First-principles data

Q: What does DFT-r2SCAN give for TiV3C2As2 [P3m1]?
A: The magnetic moment per atom is 0.00 μ_B/atom.

Task: estimate the DFT-r2SCAN result for Ga2GeSe2 [P3m1].
Answer: average electron effective mass 0.12 m0

Task: estimate the DFT-PBEsol result for lithium radium chloride (LiRaCl3) [R-3c].
Answer: magnetic moment per atom 0.00 μ_B/atom

Q: What does r2SCAN with spin-orbit coupling give for Pd2Bi2Sb [R3m]?
A: The average spin splitting at the Fermi level (r2SCAN) is 176 meV.